Computed values

Crystal; System; Theory; Remark; Result
amorphous Si3N4 film surface with NH2 and NH site densities of 4.3 and 4.3 nm⁻², respectively; "reaction tBuCOOH → O2CtBu* + H* (by O-H scission, opening one of the surface's Si-N bonds; tBuCOOH = pivalic acid), 1.16 nm² surface unit cell, gas-phase pressure of 10 Pa"; transition-state theory on HSE06-D3(BJ)//r2SCAN+rVV10; "r2SCAN+rVV10 missed its lab check on sticking probabilities; its edge-sharing tetrahedra may be unusually reactive; one patch of a glass that a learned potential made; the product can fall back, so it assumes a further step that takes 1 s; the slab has a lower form"; "log10 of the net rate per site in s⁻¹, ignoring competing reactions (150 °C) 1.2; log10 of the net rate per site in s⁻¹, ignoring competing reactions (250 °C) -1.6; log10 of the net rate per site in s⁻¹, ignoring competing reactions (350 °C) -3.5; log10 of the net rate per site in s⁻¹, ignoring competing reactions (450 °C) -4.9"
non-crystalline Al2O3 with 7.2 surface OH groups per square nanometer; "reaction [C6H5N]H* + Hf(NMe2)4 → [C6H5N]Hf(NMe2)3* + HNMe2 (Hf(NMe2)4 = tetrakis(dimethylamido)hafnium) at a full inhibitor layer of aniline (bound by aniline + OH* → C6H6N* + H2O; 4.5 per nm²), 1.11 nm² surface unit cell, gas-phase pressure of 10 Pa"; transition-state theory on optB88-vdW//r2SCAN+rVV10; "not checked against measurements; from a constrained structure, not a true saddle; one patch of a glass that a learned potential made; the final products' energy is unknown; the slab has a lower form; with estimated vibrations"; "log10 of the net rate per site in s⁻¹, ignoring competing reactions (150 °C) -57.3; log10 of the net rate per site in s⁻¹, ignoring competing reactions (250 °C) -47.4; log10 of the net rate per site in s⁻¹, ignoring competing reactions (350 °C) -40.7"
non-crystalline SiO2 with 4.1 surface OH groups per square nanometer; "reaction O-H* + MoOCl4 → O-MoOCl3* + HCl at a full inhibitor layer of ethanol (bound by EtOH + OH* → C2H5O* + H2O; 3.4 per nm²), 1.45 nm² surface unit cell, gas-phase pressure of 10 Pa"; transition-state theory on r2SCAN+rVV10; "not checked against measurements; one patch of a glass that a learned potential made; the slab has a lower form; with estimated vibrations"; "log10 of the net rate per site in s⁻¹, ignoring competing reactions (250 °C) -12.3; log10 of the net rate per site in s⁻¹, ignoring competing reactions (400 °C) -9.8; log10 of the net rate per site in s⁻¹, ignoring competing reactions (550 °C) -8.2"
non-crystalline HfO2 with 6.7 surface OH groups per square nanometer; "reaction O-H* + HfCp(NMe2)3 → O-Hf(C5H5)(NMe2)2* + HNMe2 (HfCp(NMe2)3 = (cyclopentadienyl)tris(dimethylamido)hafnium) at a full inhibitor layer of methanethiol (bound by MeSH + OH* → CH3S* + H2O; 3.3 per nm²), less one molecule per cell,, 1.19 nm² surface unit cell, gas-phase pressure of 10 Pa"; transition-state theory on rev-vdW-DF2//r2SCAN+rVV10; "not checked against measurements; a spectator ligand has slipped on or left its metal; one patch of a glass that a learned potential made; with estimated vibrations"; "log10 of the net rate per site in s⁻¹, ignoring competing reactions (150 °C) 0.8; log10 of the net rate per site in s⁻¹, ignoring competing reactions (250 °C) -0.3; log10 of the net rate per site in s⁻¹, ignoring competing reactions (350 °C) -1.0"
bare W(110); "reaction toluidine → C7H8N* + H* (by C-H scission; toluidine = p-toluidine), 1.13 nm² cell, gas at 10 Pa"; transition-state theory on optB88-vdW//r2SCAN+rVV10; r2SCAN+rVV10 missed its lab check on sticking probabilities; "log10 of the net rate per site in s⁻¹, ignoring competing reactions (150 °C) 4.4; log10 of the net rate per site in s⁻¹, ignoring competing reactions (250 °C) 4.3; log10 of the net rate per site in s⁻¹, ignoring competing reactions (350 °C) 4.3; log10 of the net rate per site in s⁻¹, ignoring competing reactions (450 °C) 4.3"
bare Cu(111) surface; "reaction [C4H9S]* + AlMe2(OiPr) → Me* + [C4H9S]AlMe(OiPr) (AlMe2(OiPr) = isopropoxodimethylaluminium) at a full inhibitor layer of butanethiol (bound by BuSH → C4H9S* + ½ H2; 6.1 per nm²), less one molecule per cell,, 1.48 nm² surface unit cell, gas-phase pressure of 10 Pa"; transition-state theory on optB88-vdW//r2SCAN+rVV10; "not checked against measurements; an unconfirmed saddle; the separated products may be too high; with estimated vibrations"; "log10 of the net rate per site in s⁻¹, ignoring competing reactions (150 °C) -7.1; log10 of the net rate per site in s⁻¹, ignoring competing reactions (250 °C) -4.8; log10 of the net rate per site in s⁻¹, ignoring competing reactions (350 °C) -3.3"
bare Ru(0001) surface; "reaction [CHO2]* + HfCp(NMe2)3 → NMe2* + [CHO2]Hf(C5H5)(NMe2)2* (HfCp(NMe2)3 = (cyclopentadienyl)tris(dimethylamido)hafnium) at a full inhibitor layer of HCOOH (bound by HCOOH → CHO2* + ½ H2; 7.6 per nm²), 1.57 nm² surface unit cell, gas-phase pressure of 10 Pa"; transition-state theory on r2SCAN+rVV10; "not checked against measurements; a surface atom is drawn up, over an unknown barrier; from a constrained structure, not a true saddle; the final products' energy is unknown; with estimated vibrations"; "log10 of the net rate per site in s⁻¹, ignoring competing reactions (150 °C) -45.4; log10 of the net rate per site in s⁻¹, ignoring competing reactions (250 °C) -38.1; log10 of the net rate per site in s⁻¹, ignoring competing reactions (350 °C) -33.1"
bare TiN(100); "reaction HfCl4 → HfCl3* + Cl* at a full inhibitor layer of acetylacetone (enol) (bound by Hacac → C5H7O2* + ½ H2; 3.4 per nm²), less one molecule per cell,, 1.78 nm² cell, gas at 10 Pa"; transition-state theory on optB88-vdW//r2SCAN+rVV10; "not checked against measurements; from a constrained structure, not a true saddle; the rate leaves out the wait in a deeper state, so may be far too fast; the top may be a constrained point on the way into the layer; with estimated vibrations"; "log10 of the net rate per site in s⁻¹, ignoring competing reactions (150 °C) 4.2; log10 of the net rate per site in s⁻¹, ignoring competing reactions (250 °C) 4.1; log10 of the net rate per site in s⁻¹, ignoring competing reactions (350 °C) 4.1"